Calculations on B_C in cubic C (carbon) (Fd-3m) (charge state -1) with PBEsol yield a d_B–C (4 nearest C) of 1.58 Å and a force constant k of the B–C stretch (4 nearest C atoms) of 16.2 eV/Å².
With r²SCAN+rVV10, we obtain for a free-standing brookite TiO2(210) slab with 3 cation layers (indexed with a = 9.2 Å, b = 5.4 Å, c = 5.1 Å, no adsorbates) (remark: not checked against measurements) a mean bond length of surface oxygen with 2 cation neighbours of 1.82 Å, an average Bader charge on surface O atoms bonded to 2 cations of -1.03 e, a mean bond length of surface oxygen with 3 cation neighbours of 1.96 Å and an average Bader charge on surface O atoms bonded to 3 cations of -1.21 e.
With scalar-relativistic r²SCAN, we obtain for an isolated neutral S–Ge atom pair (sign convention: + for a positive Ge end, state: lowest found) a dipole moment at a separation of 1.1 Å of -0.93 D, a dipole moment at a separation of 1.2 Å of -1.03 D, a dipole moment at a separation of 1.3 Å of -0.93 D, a dipole moment at a separation of 1.4 Å of -0.68 D, a dipole moment at a separation of 1.5 Å of -0.33 D and a dipole moment at a separation of 1.6 Å of 0.10 D.
With HSE06 on r²SCAN geometries, we obtain for a Zn atom (bonded to 4 O at 1.97 to 2.09 Å) in amorphous indium zinc oxide with an atomic In:Zn ratio of 1:3 (undefected host, quenched structure no. 4) (remark: such values missed their lab check; a learned potential made the glass) a zinc-67 quadrupolar coupling C_Q of 21.3 MHz.
Calculations on the Σ41 (443)[1-10] symmetric tilt grain boundary in bcc W with r²SCAN + Landauer transport (remark: this method missed its lab check; may not be converged) yield an AR of 1.73 fΩ m², a mean probability of electron backscattering at the interface of 59.3 % and a Landauer conductance per unit area of 0.3424 ×10¹⁵ S/m².
Calculations on oxygen interstitial in an amorphous SiO2 capacitor stack with TiN(001) electrodes and 1.7 additional O atoms per nm² (1.8 Å from the terminating plane of the electrode at interface 2, density per area 8.6×10¹³ cm⁻²) with HSE06 (remark: one site in one model; not checked against measurements) yield a formation energy at the metal gate Fermi level, chemical potential from O2 molecules of -4.24 eV.
Calculations on gaseous Se(OH)(OiPr) (name: hydroxo(isopropoxo)selenium) with PBE0-D3(BJ)//ωB97X-D3(BJ) (remark: not checked against measurements) yield a first vertical ionization energy of 8.58 eV, an adiabatic electron affinity of 0.82 eV and a vertical photodetachment energy of the anion of 2.66 eV.
With r2SCAN, we obtain for an interstitial O2 molecule in amorphous In-Ga oxide (In:Ga = 2:1) (charge 0, as a triplet O2 molecule, with O bonded to no metal, and O bonded to no metal) (remark: a learned potential made the glass) a bond distance R_O–O of 1.212 Å, a highest harmonic LVM wavenumber of the defect in a rigid host of 1534 cm⁻¹ and a ⟨q_Bader⟩ of those O atoms of -0.07 e.
With r²SCAN+rVV10//rev-vdW-DF2, we obtain for C2H2 adsorbed on Al-terminated Al3Ta(110) (remark: the same calculation in rev-vdW-DF2 missed its lab check) a surface binding energy of the adsorbate, Eb (negative if bound) of -1.87 eV and a formation energy (reference species: CH4(g), H2(g)) of 3.04 eV.
With RPBE//rev-vdW-DF2, we obtain for BH3 on Co(0001) (remark: the same calculation in rev-vdW-DF2 missed its lab check) a surface binding energy of the adsorbate, Eb (negative if bound) of -1.66 eV.
With HSE06, we obtain for the B_Ga-F_i complex in GaN (gallium nitride) (lowest formation energy configuration for each q) (remark: not checked against measurements) a lowest principal value of the force dipole tensor at defect charge q = 0 (positive when it dilates the crystal) of -9.3 eV, a median of the three elastic dipole tensor eigenvalues for the defect with charge 0 (positive when the crystal tends to expand) of -6.5 eV and a largest eigenvalue of the defect force-dipole tensor at charge 0 (positive when the defect expands the lattice) of 18.4 eV.
Calculations on Sn_Te in CdTe (cadmium telluride) (growth conditions chosen to minimise the dopant's formation energy, chemical potentials of 0 eV (Sn) and -1.03 eV (Te) referenced to the elements) with r²SCAN+rVV10 with HSE06 band edges + a polaron self-interaction correction (remark: not checked against measurements) yield an energy of formation for net charge -1 with the electron chemical potential at the VBM of 2.87 eV.
Calculations on SiH2Br2 on (131)-oriented C54 TiSi2 with a mixed Si/Ti terminating layer (crystal axes chosen so that a < b < c) with detailed balance with unit sticking on optB88-vdW//rev-vdW-DF2 (remark: the same calculation in rev-vdW-DF2 missed its lab check on binding energies; an adsorbate has partly split; some starts fell apart, so it may be short-lived) yield a log10 of the desorption rate constant in s⁻¹ at 200 °C of -4.1, a log10 of the desorption rate constant in s⁻¹ at 300 °C of -0.5 and a log10 of the desorption rate constant in s⁻¹ at 400 °C of 2.1.
With DD-r²SCAN, we obtain for the B_Si-Na_i complex in Si (silicon) (lowest formation energy configuration for each q) a lowest principal value of the force dipole tensor at defect charge q = 0 (positive when it dilates the crystal) of -2.8 eV, a median of the three elastic dipole tensor eigenvalues for the defect with charge 0 (positive when the crystal tends to expand) of -0.4 eV and a largest eigenvalue of the defect force-dipole tensor at charge 0 (positive when the defect expands the lattice) of -0.4 eV.
Calculations on Cr_Si in alpha-quartz silica (charge 0, spin 1, about C2 symmetry, nucleus: Si with 4 O at 1.61 to 1.62 Å, 3.13 Å from the atom with the most spin, mean of 2 alike, the lower in isotropic coupling's size of 2 such) with HSE06 (remark: the isotropic part lacks core polarization) yield a ²⁹Si isotropic hyperfine coupling constant of -4.32 MHz and an axial component b of the ²⁹Si hyperfine tensor (A∥ = a + 2b) of -0.80 MHz.
With LAK ΔSCF on r²SCAN geometries, we obtain for an In atom (neighbours O at 2.09, 2.18, 2.20, 2.22, 2.24 and 2.25 Å; nearest metal Zn at 2.79 Å) in amorphous indium zinc oxide with an atomic In:Zn ratio of 1:5 (undefected host, quenched structure no. 1) (remark: not checked against measurements; a learned potential made the glass) an In 3d BE shift vs. mean In BE of the defect-free film of -0.30 eV.